Pb3SeSI2 in Cm, 1:1 superlattice; HSE06; calculated band gap 1.94 eV
W2C in Pbcn; HSE06; calculated band gap 0.00 eV; vs observed: band gap 0 eV (orthorhombic, metallic, no gap)
RbKAuP in Ama2; HSE06; calculated band gap 1.54 eV
In3GaTe2S2 in Pm; MN12-SX; calculated band gap 1.31 eV
NaInAs in C2/m; HSE06; calculated band gap 0.67 eV
In2Ga2P2AsSb in P-4, 2 + 2 superlattice; HSE06; calculated band gap 1.11 eV
Ag4Si2TeSSe4 in Pmc21, 2 + 2 superlattice; B3PW91; calculated band gap 1.69 eV
potassium niobium oxide in Pm-3m; GW (G₀W₀@HSE06); calculated band gap 2.98 eV
HfTiTe3 in P21/m; HSE06; calculated band gap 0.00 eV
MoCo2Al3 in P4/mmm; r2SCAN; calculated band gap 0.00 eV
PbMgSnSe3 in P3m1; r2SCAN; calculated band gap 0.32 eV
Ga4TeSeS2 in P3m1, 2:2 superlattice; GLLB-SC; calculated band gap 0.81 eV